Calculated properties

Compound  Space group  Functional  Modulus of rigidity [GPa]  Young's modulus (Y) [GPa]
NbGa3  I4/mmm  DFT (r2SCAN)  98  238
RaBa2Cu2O5  Cmcm  r2SCAN+U  37  98
Mg2Ge3O8  C2/m  DFT (r2SCAN)  65  171
La3AgIn2Se8  Cmc2_1  DFT (r2SCAN)  26  68
AlSnSbTe  R3m  r2SCAN+rVV10  14  34
CaMnO3  Pnma  r2SCAN+U  114  287
Sc3Mg7N2  R-3m  DFT (r2SCAN)  43  106
Tb2GeSiH2  Amm2  DFT (PBEsol)  64  156
Sc2Si4O11  C222_1  DFT (r2SCAN)  63  161
LiGa2AlAs2Te2  Pmc2_1  r2SCAN+rVV10  19  49
Mg2MnF6  P-31m  r2SCAN+U  44  113
RbSrBi  Pnma  DFT (r2SCAN)  10  26
Bi2Ti2O7  Fd-3m  DFT (r2SCAN)  81  213
BaSi(PO4)2  C2/m  DFT (r2SCAN)  62  150
Li3MgHf8Zr4N16  P4/mmm  DFT (r2SCAN)  174  420
FeNiSb6  C2/m  DFT (r2SCAN)  61  148
Ca2PbS3  P-3m1  r2SCAN+rVV10  39  98
MnSiO3 clinopyroxene  -  r2SCAN+U  48  121
CsAg3Hg2SnAs4Se12  P-42c  r2SCAN+rVV10  10  27
Na4ZnP2  R-3m  DFT (r2SCAN)  14  35
CrGeAsO6  P42nm  r2SCAN+U  141  354
Ti2CBr2  P-3m1  r2SCAN+D4  35  88
Li2BC11  Pmm2  DFT (r2SCAN)  114  272
BaCuSi2O6  I4/mmm  r2SCAN+U  31  84
Pt2SiS2  Pbcn  DFT (r2SCAN)  61  158
YAg2Zn2V3O12  I4_1/acd  DFT (r2SCAN)  41  110
HfTaNb2C3N  P4/mmm  DFT (r2SCAN)  202  493
CsRbAgIn3Te6  C2/c  DFT (r2SCAN)  8  21
TlYTe4  P4/nmm  r2SCAN+rVV10  19  48
BeSbAs  P4_12_12  DFT (r2SCAN)  41  100
Mg3ZnO4  Pm-3m  DFT (r2SCAN)  119  290
KMgBr3  Pnma  r2SCAN+rVV10  14  37